DFT results

Compound; System; Method; Remark; Result
clean TiN(100) surface; "reaction Ru(EtCp)(NC4H4) → C11H12NRu* + H* (by C-H scission, on the surface's metal atoms; Ru(EtCp)(NC4H4) = (ethylcyclopentadienyl)(pyrrolyl)ruthenium) at a full inhibitor layer of acetylacetone (enol) (bound by Hacac → C5H7O2* + ½ H2; 3.4 per nm²), 1.78 nm² supercell, gas pressure 10 Pa"; transition-state theory on rev-vdW-DF2//r2SCAN+rVV10; "not checked against measurements; from a constrained structure, not a true saddle; its electronic state is in doubt; the final products' energy is unknown; with estimated vibrations"; "log10 of net reaction events per site per second at 150 °C, disregarding competing reactions -53.9; log10 of net reaction events per site per second at 250 °C, disregarding competing reactions -43.8; log10 of net reaction events per site per second at 350 °C, disregarding competing reactions -36.9"
amorphous HfO2 film surface with an areal OH density of 6.7/nm²; "reaction Hf(NMe2)4 → HfC8H24N4(H)* (in which the surface's O-H bond parts, with what it took from the surface in brackets; Hf(NMe2)4 = tetrakis(dimethylamido)hafnium) at a full inhibitor layer of pinacolborane (bound by HBpin + H* → BC6H12O2* + H2; 3.3 per nm²), lateral cell area: 1.19 nm²"; optB88-vdW//r2SCAN+rVV10; "not checked against measurements; a higher saddle may lie on the way; one patch of a glass that a learned potential made"; "transition-state level, with the zero of energy at the separated reactants 2.35 eV; surface reaction barrier starting from the adsorbed state 3.29 eV"
bare W(110); "reaction CHO2* + H2O → HCOOH + OH* at a full inhibitor layer of HCOOH (bound by HCOOH → CHO2* + ½ H2; 7.4 per nm²), 1.48 nm² cell"; optB88-vdW//r2SCAN+rVV10; r2SCAN+rVV10 missed its lab check on layers' densities and losses; "surface reaction barrier starting from the adsorbed state 0.70 eV; transition-state level, with the zero of energy at the separated reactants 0.11 eV; adsorbed-product state energy with respect to the isolated reactants 0.00 eV; reaction energy between isolated reactants and isolated products 1.21 eV; ΔEr for non-interacting reactants going to non-interacting products, with the surface annealed 0.99 eV; energy cost of desorbing the volatile by-product 1.22 eV"
amorphous SiO2 with 4.1 OH per nm²; "reaction [C6H5O]* + Ru(tmm)(CO)3 → [C6H5O]Ru(tmm)(CO)2* + CO (Ru(tmm)(CO)3 = tricarbonyl(trimethylenemethane)ruthenium) at a full inhibitor layer of phenol (bound by phenol + OH* → C6H5O* + H2O; 4.1 per nm²), less one molecule per cell,, 1.45 nm² cell, gas at 10 Pa"; transition-state theory on HSE06-D3(BJ)//r2SCAN+rVV10; "not checked against measurements; from a constrained structure, not a true saddle; one patch of a glass that a learned potential made; the slab has a lower form; with estimated vibrations"; "log10 of net reaction events per site per second at 150 °C, disregarding competing reactions -25.3; log10 of net reaction events per site per second at 250 °C, disregarding competing reactions -20.8; log10 of net reaction events per site per second at 350 °C, disregarding competing reactions -17.7"
clean (0001) surface of ruthenium; "reaction Ru(EtCp)2 → C14H17Ru* + H* (by C-H scission; Ru(EtCp)2 = bis(ethylcyclopentadienyl)ruthenium) at a full inhibitor layer of 1-octanethiol (bound by OctSH → C8H17S* + ½ H2; 5.7 per nm²), less one molecule per cell,, lateral cell area: 1.57 nm²"; optB88-vdW//r2SCAN+rVV10; "not checked against measurements; an unconfirmed saddle; the reference layer relaxed to a lower form"; "transition-state level, with the zero of energy at the separated reactants 1.18 eV; surface reaction barrier starting from the adsorbed state 1.92 eV; change in transition-state energy due to the inhibitor (inhibited − uninhibited, most favorable site on each) 2.85 eV"
clean (111) surface of copper; inhibitor layer of dichlorodimethylsilane (bound by SiMe2Cl2 → SiC2H6Cl* + Cl*), lateral cell area: 1.48 nm²; r2SCAN+rVV10; "this method missed its lab check on layers' densities and losses; this layer may not form"; reaction energy per molecule for raising the grafting density from 0 to 0.7 nm⁻² -1.19 eV